formula; space group; system; theory; remark; result
gas-phase reaction GaMe2(NiPr2) → GaMe2(NHiPr) + propene; -; -; PBE0-D3(BJ); not checked against measurements; "molar enthalpy of reaction, Δ_rH_m, at 298 K 69.1 kJ/mol; reaction entropy at 298 K and 1 bar 195 J/(mol K)"
beta-Ga2O3; C2/m; Li on Ga's site, on the Ga site with 6 O neighbours at a mean 2.00 Å, net spin 1 μB at charge -1 and 0 μB at charge -2, in a metastable form at charge -1; DD-r2SCAN; -; "mass-weighted displacement ΔQ between charge states -1 and -2 2.28 amu^½ Å; peak atomic displacement for the -1/-2 charge-state pair 0.18 Å"
AlN; -; silver atom occupying an aluminum lattice site, [defect] = 1×10²⁰ cm⁻³, q = -2, ignoring scattering from mobile carriers; HSE06 (partly with r2SCAN force constants) + T-matrix and Boltzmann transport; "the same calculation in r2SCAN missed its lab check on dopants that give free carriers; the defect's scattering is probably a little low; from a small supercell, whose images affect the defect strongly"; "phonon thermal conductivity normal to the c-axis at room temperature 118 W/m·K; c-axis lattice thermal conductivity κ_L at room temperature 118 W/m·K"
Si(111), with one H on each top Si atom; -; etch step (*Si)3SiH + HF(g) + H2O(g) → (*Si)2SiHF + *SiH + H2O(g) (HF breaking the Si-Si back bond, with H2O as the proton's relay), 1.15 nm² cell; ωB97M-V//r2SCAN+rVV10; not checked against measurements; "total adsorption energy of both molecules before reaction, negative if bound -0.63 eV; reaction energy at infinite separation of both reactants and products -0.33 eV; reaction energy to the adsorbed products, referenced to the separated reactants, excluding desorption -0.53 eV; ΔE_des of the gaseous product 0.19 eV"
tetragonal ZrIn3; I4/mmm; at the r2SCAN equilibrium geometry; r2SCAN + Boltzmann transport with a constant mean free path; "this method missed its lab check; the bands' parts of the mean Hall coefficient nearly cancel, so unequal scattering could change even its sign; so anisotropic that a polycrystal's value can lie far from the mean"; "ordinary low-field Hall coefficient R_H for B ∥ a at 295 K (negative for electrons) -1.40 ×10⁻¹⁰ m³/C; ordinary weak-field Hall coefficient at 295 K with the field along the c axis (negative for electron-like carriers) -1.25 ×10⁻¹⁰ m³/C; orientation-averaged normal Hall coefficient at 295 K (low field, negative for n-type conduction) -1.35 ×10⁻¹⁰ m³/C"
adsorbed HfCl4 on bare Al(111); -; associative (non-dissociative) adsorption at 0.91 nm⁻²; r2SCAN+rVV10; -; "minimum Hf-Al distance between adsorbate Hf and surface Al 2.90 Å; minimum Cl-Al distance between adsorbate Cl and surface Al 2.36 Å; largest Δr(Hf–Cl) upon adsorption 0.247 Å"
NiCl2(10-14) surface with one added formula unit of NiCl2; -; reaction Ni* + 2 Cl* + 2 pyridine(g) → NiCl2(py)2(g) (py = pyridine) at the added Ni atom (originally bonded to 4 Cl), surface area of 1.44 nm² per cell; RPBE//r2SCAN+rVV10; "not checked against measurements; a structure isn't fully relaxed; another spin state is close in energy; its electronic state is in doubt"; overall reaction energy per removed atom -1.25 eV
orthorhombic Mo2CoB2; Immm; -; r2SCAN + Boltzmann transport; this method missed its lab check; "electrical resistivity due to phonon scattering at 373 K, current along a 27.4 μΩ cm; electrical resistivity due to phonon scattering at 373 K, current along b 21.2 μΩ cm; electrical resistivity due to phonon scattering at 373 K, current along c 36.2 μΩ cm; direction-averaged phonon-limited resistivity at 373 K 27.0 μΩ cm"
amorphous Si3N4 with 4.3 NH2 and 4.3 NH per nm², carrying the product of N-H* + Ru(C6H6)(chd) → N-Ru(C6H6)(chd·H)*; -; H2 adsorbed, 1.16 nm² surface unit cell, gas-phase pressure of 10 Pa; transition-state theory on optB88-vdW//r2SCAN+rVV10; "not checked against measurements; one patch of a glass that a learned potential made; the precursor's own reaction is doubtful; the slab has a lower form"; log₁₀ of the equilibrium fractional surface coverage of the undissociated molecule at 250 °C, reactions excluded -7.0
NMe3 adsorbed on bare TiN(100); -; coverage 0.86 per nm², intact; rev-vdW-DF2; the same calculation in r2SCAN+rVV10 missed its lab check; adsorption energy E_ads (negative = exothermic) -0.97 eV
hexagonal SiC; P6_3mc; one Se atom replacing one Si atom at the (3,1)-type single Shockley SF on (0001), 4H polytype, Zhdanov notation read towards the Si face, charge state 0; r2SCAN (VASP); -; defect relaxation volume away from the fault, in the bulk-like region 8.8 Å^3
Mo(110) (clean surface); -; Cl atom (bonded to Mo) of intact adsorbed MoCl5, adsorbed at a surface density of 0.89 × 10¹⁴ per cm²; r2SCAN on r2SCAN+rVV10 geometries; "may be in another magnetic state; at best metastable, as a reacted form is lower; a charge-transfer final state, so the main line may lie higher"; "Cl Bader charge (core-hole state, incl. hole charge) 0.01 e; adsorbate Bader electron gain in the core-hole state (overstates charge transfer) 0.85"
non-crystalline Al2O3 layer over a non-crystalline In3GaZn2O8 underlayer; -; "Zn atom (bonded to 3 O at 1.88 to 2.21 Å and 1 N at 1.98 Å; bonded to the added N; 0.2 Å into the amorphous In3GaZn2O8 from the interface) at an O vacancy with added NH (charge 0; 1.1 Å into the amorphous In3GaZn2O8 from the interface) in a stack"; r2SCAN ΔSCF on HSE06 geometries; "atoms' shifts narrowly missed their lab check; one small model of the interface"; Zn 2p chemical shift relative to the same atom in the absence of the defect -0.32 eV
gaseous Te(NMe2)(OH); -; name: (dimethylamido)(hydroxo)tellurium; binary-encounter-Bethe (BEB) theory on Hartree-Fock orbitals with an ωB97M-V threshold; not checked against measurements; "ionization rate constant K_iz for Maxwellian electrons at T_e = 2 eV 7.1e-16 m³/s; ionization rate constant K_iz for Maxwellian electrons at T_e = 3 eV 4.3e-15 m³/s; ionization rate constant K_iz for Maxwellian electrons at T_e = 5 eV 2.3e-14 m³/s; ionization rate constant K_iz for Maxwellian electrons at T_e = 10 eV 1e-13 m³/s"
gas-phase dissociative electron attachment e⁻ + ZnHMe → ZnMe⁻ + H; -; -; B2GP-PLYP-D3(BJ)//ωB97X-D3(BJ); not checked against measurements; thermochemical threshold at 0 K 2.51 eV
dissociation of SeO2F2 into SeO2F and F in the gas phase; -; -; ωB97M-V//ωB97X-D3(BJ); not checked against measurements; energy required to break the bond at T = 0 K 3.35 eV